At the r²SCAN+rVV10 level, the band of the bend of OH bonded to Al and Si (one mode per cell) at the reacting site before the step Al-O-H* + Hf(NMe2)4 → Al-O-Hf(NMe2)3* + HNMe2 (earlier: AlMe3 monomer binds at O-H and loses Me as CH4, then H2O replaces the grafted group's Me with OH, releasing CH4 (twice)) on α-cristobalite SiO2(101) with a single-silanol density of 4.9 nm⁻² (1.6 nm² surface cell) (remark: not checked against measurements) shows an IR intensity per cell with the field normal to the surface of 210 km/mol.